| Formula | Symmetry | System | Functional | Result |
|---|---|---|---|---|
| Pt2Ga2Al | P-3m1 | (11-20) surface, 12.7 Å film | DFT-r2SCAN | surface energy γ 1.27 J/m^2 |
| rhodium aluminum silicide Rh<sub>2</sub>Al<sub>2</sub>Si | P-3m1, no. 164 | - | DFT-PBEsol | density of states within about 0.4 eV of the Fermi energy 0.389 states/eV per atom |
| Hf-Cu-Zn compound HfCuZn | P-6m2, no. 187 | neutral zinc-on-copper antisite, 36-atom cell | DFT-PBEsol | density of states within about 0.4 eV of the Fermi energy 0.659 states/eV per atom |
| Ge3SiO8 | C2 | neutral Si-on-Ge antisite (site 1 of 2), 24-atom cell, from the pure elements | MACE-MPA-0+D3(BJ) (machine-learned potential) | defect formation enthalpy ΔH<sub>f</sub> -3.43 eV |